crystal  system  method  remark  result
(101) surface of α-cristobalite SiO$_2$ with a single-silanol density of 4.9 nm⁻²  etch step (*O)2SiCl2 + HF(g) → (*O)SiCl2F + *OH (HF breaking the Si-O back bond; once the site has reacted with 1 HCl), periodic slab with a lateral area of 1.63 nm²  HSE06-D3(BJ)//r2SCAN+rVV10  r2SCAN+rVV10 missed its lab check on barriers  E(TS) − E(adsorbed reactants) 1.72 eV; transition-state energy relative to the separated reactants 1.13 eV; E$_a$ (reverse) 1.06 eV
chlorine-passivated silicon (001) 2×1 surface having SB steps with rebonded edge atoms  reaction H(g) + Cl* → HCl(g) (abstraction by a radical) at a surface Si atom that is rebonded to a step, 4.73 nm² slab cell  rev-vdW-DF2//r2SCAN+rVV10  r2SCAN+rVV10 missed its lab check on barriers  surface reaction barrier from the adsorbed reactant, E$_{act}$ 0.13 eV; transition-state energy relative to the separated reactants 0.08 eV; ΔE‡_rev (adsorbed products) 0.70 eV; overall energy barrier including desorption (largest rise from any state to a later one) 0.14 eV